Simulation summary

r2SCAN meta-GGA run on ordered Ge₀.₅Si₄.₅C₂ [No. 8], (100) in-plane biaxial strain of +1.5% finished: electronic DOS in a window of about ±0.4 eV centered on the Fermi energy = 0.067 states/eV per atom, strain energy per atom = 6.154 meV/atom, average of the two in-plane principal stresses (tension taken as positive) = 4.637 GPa
DFT (PBE) run on GeSe, 2D sheet (remark: without LO-TO splitting) finished: maximum zone-center phonon frequency (no LO-TO splitting) = 229 cm^-1
DFT-LDA run on CuSnO₂ [No. 99] (remark: doubtful: it relaxed to a cell whose proportions differ from the given one's by over 8%) finished: atomic volume = 13.7 Å^3/atom
DFT-LDA run on ordered HgCl₀.₅I₀.₅ [No. 107] finished: incompressibility = 28 GPa
PET-OMat-S (machine-learned potential) run on RuMn₃Se₈ [No. 148] finished: frequency of the lowest Γ-point optical mode (negative values denote imaginary frequencies) = 130.7 cm^-1
DFT-LDA run on InGaSe₂Te [No. 160] (remark: doubtful) finished: electronic DOS in a window of about ±0.2 eV centered on the Fermi energy = 0.314 states/eV per atom
r2SCAN meta-GGA run on CaLaTi₂O₆ [No. 225], under 6 GPa finished: calculated electronic band gap = 0.00 eV
PET-OMAD-S (machine-learned potential) run on Cd2HgS3 [P3m1], -1% biaxial strain in the (0001) plane finished: frequency of the lowest Γ-point optical mode (negative values denote imaginary frequencies) = 26.06 cm^-1